First-principles data

r2SCAN + T-matrix and Boltzmann transport gives Mn on In's site in zinc-blende InP (F-43m) (charge -1, 5 unpaired electrons, no free-carrier scattering, 1e20 defects/cm³, 300 K, relaxation-time approximation) (remark: this method missed its lab check on dopants that give free carriers; the defect's scattering is probably a little low; leaves out scattering by the defect's spin or reorientation; the change in the bonds probably reaches beyond the atoms calculated) a phonon frequency (below which 50% of the heat is carried) of 1.3 THz and a phonon mean free path (below which 50% of the heat is carried) of 530 nm.